Within r2SCAN ΔSCF on r2SCAN+rVV10 geometries, a surface Al atom (bonded to H and 3 O; 0.6 Å above the adsorbate-free surface's top heavy atom; one of 2 alike) beside reacted SiH2 (split into Si (on O) and 2 × H (on Al)) on clean α-Al$_2$O$_3$(0001) surface (adsorbed at a surface density of 0.73 × 10¹⁴ per cm²) (remark: its lab check passed, but had no case like this; other products may be lower) is found to have an Al 2p3/2 binding energy shift relative to the substrate peak of -0.91 eV, an initial-state component of the Al 2p3/2 binding energy shift with respect to the substrate line of -1.23 eV and a final-state term of ΔE$_B$(Al 2p3/2) relative to the substrate peak of 0.32 eV.